Simulation summary

- 4H-SiC(0001) with a monolayer of OH (one on each top Si site), C atom (in C5H9N2, which has no bond to the surface; bonded to H, C and N; one of 2 alike) of reacted 1,3-dimethylimidazol-2-ylidene (turned into C5H9N2 (with H from the slab, with no bond to the surface)), at a coverage of 1.02/nm²: HSE06 ΔSCF on r²SCAN+rVV10 geometries (remark: an idealized termination; other products may be lower) C 1s core-level binding energy (CLBE, from the surface's pre-adsorption vacuum level, aligned to one measured peak) 292.57 eV, C 1s core-level shift with respect to the substrate line 4.72 eV
- α-PdCl₂(110), reaction Pd(NH3)* + 2 Cl* → Pd vacancy + PdCl2(NH3)(g) at a top Pd atom (originally bonded to 4 Cl), 1.55 nm² surface cell: rev-vdW-DF2//r²SCAN+rVV10 (remark: not checked against measurements) E_des of the etch product 3.55 eV
- isolated Al adatom at an In-alloyed B-type step edge on Al(111) (In in alternate edge sites): PBEsol (remark: the adatom is metastable, as it's lower once it enters or rearranges the surface; the added element's arrangement is assumed) energy at the lower step edge relative to the terrace -0.582 eV
- Si₃H₈* + Cl* → SiH₃SiH₂SiH₂* + HCl* on δ-Ni₂Si(100) (Ni termination, b < a < c): rev-vdW-DF2 (remark: this method missed its lab check; an adsorbate has partly split; only an estimate, as no saddle converged) transition-state energy relative to the separately adsorbed reactants 1.30 eV